interstitial H near the interface of amorphous Al2O3 on amorphous InGaZn4O7, 1.5 Å into the amorphous Al2O3 from interface 2, bonded to 1 O at charge +1, bonded to 2 Al at charge -1
functional: HISS
remark: one site in one model; a metastable level in HSE06; the same calculation in HSE06 missed its lab check
(0/-1) charge transition level above the a-InGaZn4O7 VBM: 1.99 eV

an O vacancy near the interface of amorphous HfO2 on amorphous InGaZn4O7, 6.6 Å into the amorphous InGaZn4O7 from interface 2, at a site bonded to 1 Ga + 1 In + 2 Zn
functional: HISS
remark: one site in one model; one charge is only metastable; the glass itself may hold the carrier; a lower structure may be missing; the same calculation in HSE06 missed its lab check
(+2/+1) charge transition level above the a-InGaZn4O7 VBM: 3.73 eV